{"formula": "hexagonal WC", "sg": "P-6m2", "case": "WC structure, uniaxial tensile stress along [0001] superimposed on a constant 8 GPa hydrostatic pressure, stress and strain measured from the pressurized state", "xc": "DFT-r2SCAN", "remark": "not checked against measurements; approximate; only a few wavevectors were tested", "true stress at the onset of the first instability (soft phonon mode) [GPa]": 90.8, "nominal tensile strain at the onset of instability [%]": 13.1}
{"formula": "hafnon (HfSiO4)", "case": "Si_Hf-Y_Hf, charge -2, spin 1/2, about C1 symmetry, nucleus: O with 2 Si at 1.65 to 1.74 Å and 1 Y at 2.32 Å, 1.74 Å from the atom with the most spin", "xc": "DD-PBE0 on HSE06 geometries", "isotropic ¹⁷O hyperfine constant A_iso [MHz]": -29.3, "¹⁷O dipolar hyperfine coupling T (A∥ = a_iso + 2T) [MHz]": -7.60, "¹⁷O CQ [MHz]": -4.41, "spin density integrated over the atom's Voronoi cell [electrons]": 0.043}
{"formula": "reaction H2O* + O* → 2 OH* on Si-terminated NbSi2(10-12) precovered with 13.7 O per nm²", "case": "in-plane cell area 1.53 nm²", "xc": "harmonic transition-state theory on optB88-vdW//rev-vdW-DF2", "remark": "the same calculation in rev-vdW-DF2 missed its lab check on clean surfaces' barriers; the surface itself rearranges; the layer has a lower arrangement that the search missed; the layer rearranges into a higher form than its reference, and a lower one may exist; may include a further rebuilding of the surface; the barrier may be too low, as DFT didn't follow the whole path", "log10(k_rev/s⁻¹) at 300 °C, per site at unit coverages": -14.5}
{"formula": "non-crystalline In-Ga oxide of metal composition In:Ga = 2:1", "case": "Ga atom (bonded to 4 O at 1.81 to 1.85 Å), non-defective cell, melt-quench realization 6", "xc": "HSE06 on r2SCAN geometries", "remark": "such values missed their lab check; a learned potential made the glass; the sign means little, as η is near 1", "⁷¹Ga QCC (C_Q) [MHz]": 12.6}
{"formula": "niobium cluster containing 3 atoms, supported on copper(100)", "case": "most stable structure located, not reacted with the substrate", "xc": "RPBE", "remark": "the same calculation in r2SCAN+rVV10 missed its lab check", "energy gain per atom on clustering of isolated adatoms (positive if clustering is favourable) [eV]": 1.53, "binding energy of one atom to the rest of the adsorbed cluster, relative to an isolated adatom (positive if bound) [eV]": 2.02, "per-atom energy with the bulk metal as zero [eV]": 1.63, "cluster binding energy per atom with respect to atoms in vacuum (> 0 if bound) [eV]": 4.76}
{"formula": "corundum (Al2O3)", "case": "La_Al-Zr_Al, lowest formation energy configuration for each q", "xc": "DFT-HSE06", "remark": "the supercell may bias an open shell's anisotropy; not checked against measurements", "lowest eigenvalue of the elastic dipole tensor in charge state 0 (positive for lattice expansion) [eV]": 33.0, "intermediate eigenvalue of the elastic dipole tensor in charge state 0 (positive for lattice expansion) [eV]": 58.2, "largest eigenvalue of the defect force-dipole tensor at charge 0 (positive when the defect expands the lattice) [eV]": 58.2}
{"formula": "non-crystalline In-Ga oxide of metal composition In:Ga = 1:2", "case": "O atom (bonded to 1 In and 2 Ga at 1.84 to 2.20 Å), non-defective cell, melt-quench realization 7", "xc": "DFT-r2SCAN", "remark": "such values missed their lab check; a learned potential made the glass", "¹⁷O quadrupolar coupling constant C_Q [MHz]": -4.31, "asymmetry parameter η of the electric field gradient tensor": 0.53}
{"formula": "gaseous CuCp(NCMe)", "case": "name: (acetonitrile)(cyclopentadienyl)copper", "xc": "PBE0-D3(BJ)//ωB97X-D3(BJ)", "remark": "not checked against measurements; the ion may have a lower form", "AEA with rearrangement upon electron attachment [eV]": 0.27}
{"formula": "β-Si3N4(0001) with NH2 and NH coverages of 6.0 and 6.0 nm⁻²", "case": "band of the C-C stretch of C bonded to three C and Ru (mixed with the antisymmetric deformation of CH3 bonded to C; one mode per cell) at the reacting site after the step Ru(dmbd)(CO)3 → Ru(dmbd)(CO)2* + CO (dmbd = 2,3-dimethylbutadiene), in-plane cell area of 1.5 nm²", "xc": "r2SCAN+rVV10", "remark": "not checked against measurements; the product may have lower forms", "infrared band strength per cell for out-of-plane polarisation [km/mol]": 0.1}
{"formula": "bare m-WO3(001)", "case": "reaction NH3 → NH2* + H* (dissociative adsorption), A = 1.08 nm² per surface cell", "xc": "RPBE//r2SCAN+rVV10", "remark": "not checked against measurements", "adsorption energy before reaction (negative if bound) [eV]": -0.70, "reaction energy ΔE, separated reactants → product [eV]": 1.48, "reaction energy for the lowest-energy site found, from separated reactants to product [eV]": 1.23}
{"formula": "amorphous In-Ga-Zn oxide (In:Ga:Zn = 1:3:2)", "case": "nearest metal to an H on metal at an O vacancy holding one H (charge -1; with two electrons trapped on metals)", "xc": "DFT-r2SCAN", "remark": "such values missed their lab check; a learned potential made the glass; some sites may ionize in a larger cell; some sites include a lasting rearrangement of the glass; most sites are probably less stable than at charge +1", "gallium-71 quadrupolar coupling magnitude C_Q averaged across 15 sites where the atom is gallium [MHz]": 19.8, "smallest magnitude of the ⁷¹Ga quadrupole coupling constant C_Q over 15 sites where the metal is Ga [MHz]": 8.8, "largest magnitude of the ⁷¹Ga quadrupole coupling constant C_Q over 15 sites where the metal is Ga [MHz]": 31.9, "standard deviation (1σ) of the magnitude of the ⁷¹Ga quadrupolar coupling constant C_Q over 15 sites where that atom is Ga [MHz]": 7.5, "mean absolute quadrupolar coupling constant C_Q (e²qQ/h) of ⁷¹Ga over the 11 sites with 3 O and 1 H neighbours [MHz]": 21.5, "mean absolute quadrupolar coupling constant C_Q (e²qQ/h) of ⁷¹Ga over the 4 sites with 4 O and 1 H neighbours [MHz]": 15.0}
{"formula": "CdTe", "sg": "F-43m", "case": "in tension along [100], other stresses relaxed", "xc": "DFT-r2SCAN", "remark": "past the first instability in r2SCAN", "lowest vibrational frequency of a small supercell strained 30% in tension (rigid translations removed, imaginary shown as negative) [THz]": 0.72}
{"formula": "the reaction Mo(C6H6)(CO)3* + O* → Mo(cyclo[CCHCHCHCHCH])(CO)3* + OH* on Mo(110) precovered with 9.1 O per nm²", "case": "1.75 nm² cell", "xc": "harmonic transition-state theory on rev-vdW-DF2", "remark": "this method missed its lab check on clean surfaces' barriers; the barrier may be far too high, as the path may not begin at the reactant's lowest pose; may be too fast, as any rise to the separated fragments isn't counted", "base-10 logarithm of the per-site forward rate constant in s⁻¹ at 200 °C and unit coverages": -15.5, "base-10 logarithm of the per-site forward rate constant in s⁻¹ at 300 °C and unit coverages": -10.4, "base-10 logarithm of the per-site forward rate constant in s⁻¹ at 400 °C and unit coverages": -6.8}
{"formula": "bixbyite In2O3", "sg": "Ia-3", "case": "Ga_In-O_i, charge +1, spin 1/2, on the In site with 6 O at a mean 2.19 Å, about C1 symmetry, nucleus: In with 5 O at 2.07 to 2.20 Å, 2.96 Å from the atom with the most spin", "xc": "r2SCAN on HSE06 geometries", "¹¹⁵In nuclear quadrupole coupling constant [MHz]": -132, "spin density integrated over the atom's Voronoi cell [electrons]": 0.003}
{"formula": "the reaction AlH(CH3)2* → Al(CH3)2* + H* on Al/Sc-terminated Al3Sc(111) precovered with 8.6 Cl per nm²", "case": "1.16 nm² cell", "xc": "optB88-vdW//rev-vdW-DF2", "remark": "the same calculation in rev-vdW-DF2 missed its lab check on clean surfaces' barriers; the layer rearranges into a higher form than its reference, and a lower one may exist; the saddle has no imaginary mode on a rigid slab", "reverse reaction barrier with respect to separately adsorbed products [eV]": 0.42}
{"formula": "single iron adatom supported on monolayer SnS2 in the 1T phase", "case": "reacted surface configurations included", "xc": "rev-vdW-DF2", "remark": "the same calculation in r2SCAN+rVV10 missed its lab check; it reacts with the surface, and a lower structure may well be missing", "adatom adsorption energy vs. free atom, sign chosen so that positive means bound [eV]": 4.15}
{"formula": "the gas-phase dissociation BMe2(tBu)⁺ → BMe2 + tBu⁺", "xc": "ωB97M-V//ωB97X-D3(BJ)", "remark": "not checked against measurements", "0 K dissociation energy [eV]": 1.94}
{"formula": "orthorhombic TiSi2", "sg": "Fddd", "case": "freestanding (111) thin film (t = 1.24 nm), axes labelled so that a is shortest and c longest, 20-layer slab, both surfaces Si-terminated, cut plane 0.28 Å above the next Si layer, 4.4 N atoms/nm² in an ordered overlayer on the upper surface", "xc": "RPBE on rescaled r2SCAN geometries", "remark": "not checked against measurements; for the clean film: partly reconstructed from the ideal cut", "nitrogen adsorption energy ΔE_ads per adatom (referenced to ½ N2, negative if favorable, without zero-point correction) [eV]": -0.84}
{"formula": "Co(0001) (clean)", "case": "band of the N-H stretch of NH bonded to C and two Co (one mode per cell) at the reacting site after the step aniline → NHPh* + H* (aniline dissociates at a bond to H), in-plane cell area of 0.8 nm²", "xc": "r2SCAN+rVV10", "remark": "such values missed their lab check in r2SCAN+rVV10; the product may have lower forms", "harmonic vibrational frequency [cm-1]": 3358, "anharmonicity-corrected wavenumber (Morse model) [cm-1]": 3184, "vibrational wavenumber in the harmonic approximation with hydrogen exchanged for deuterium [cm-1]": 2454}
{"formula": "decomposition of SiBr3I* into SiBr3* and I* over the Mo/Si-terminated (110) facet of MoSi2 in its tetragonal phase", "xc": "harmonic transition-state theory on RPBE//rev-vdW-DF2", "remark": "the barrier may be too low, as DFT didn't follow the whole path", "log10(kf/s⁻¹) at 200 °C": 9.2, "log10(kf/s⁻¹) at 300 °C": 9.8, "log10(kf/s⁻¹) at 400 °C": 10.1, "log10(k_rev/s⁻¹) at 300 °C, per site at unit coverages": 4.2, "log10 of the reactive uptake coefficient per gas-surface collision at T = 300 °C": 0.0}
{"formula": "α-cristobalite SiO2(101) with 4.9 single silanols per nm²", "case": "band of the bend of OH bonded to Hf and Si (one mode per cell) at the reacting site before the step O-HfI3* + H2S → O-HfI2(SH)* + HI (earlier: HfI4 binds at O-H and loses I as HI), 1.6 nm² cell", "xc": "rev-vdW-DF2", "remark": "not checked against measurements", "infrared band strength per cell for out-of-plane polarisation [km/mol]": 82}
{"formula": "gas-phase formation of Pt(CH3)Cl(CO)2 and Si(CH3)4 from Pt(CH3)2(CO)2 and SiCl(CH3)3 via ligand exchange", "xc": "transition-state theory with Eckart tunneling on r2SCAN-D4//ωB97X-D3(BJ)", "remark": "not checked against measurements", "log10(k∞/cm³ molecule⁻¹ s⁻¹) at 100 °C": -44.2, "log10(k∞/cm³ molecule⁻¹ s⁻¹) at 200 °C": -38.2, "log10(k∞/cm³ molecule⁻¹ s⁻¹) at 300 °C": -34.2, "log10(k∞/cm³ molecule⁻¹ s⁻¹) at 400 °C": -31.4}
{"formula": "ordered Hf0.5Zr0.5O2", "sg": "Pc", "case": "Al_Zr-Sc_Hf, polar orthorhombic phase, Hf and Zr in alternate (001) planes, charge -1, spin 1/2, about C1 symmetry, nucleus: O with 1 Al at 1.94 Å, 1 Sc at 2.41 Å and 1 Zr at 2.41 Å, with the most spin", "xc": "DD-PBE0 on HSE06 geometries", "remark": "this charge is never the stable one", "isotropic ¹⁷O hyperfine constant A_iso [MHz]": -46.9, "¹⁷O dipolar hyperfine coupling T (A∥ = a_iso + 2T) [MHz]": -125, "¹⁷O CQ [MHz]": -13.7, "spin density integrated over the atom's Voronoi cell [electrons]": 0.838}
{"formula": "monoclinic HfO2", "case": "Si_Hf-Li_i, charge -1, atom: Si with 3 O at 1.71 to 1.77 Å and 1 Li at 2.21 Å, part of the defect", "xc": "r2SCAN ΔSCF", "remark": "such values missed their lab check; the frozen core may make Si's shifts 10 to 20% too large", "Si 2p XPS chemical shift vs. Si on the Hf site (q = 0) [eV]": -3.25, "initial-state contribution to the Si 2p core-level shift relative to substitutional Si on the Hf site in charge state 0 [eV]": -3.08, "final-state relaxation contribution to the Si 2p BE shift (reference: Si on the Hf sublattice at charge 0) [eV]": -0.17}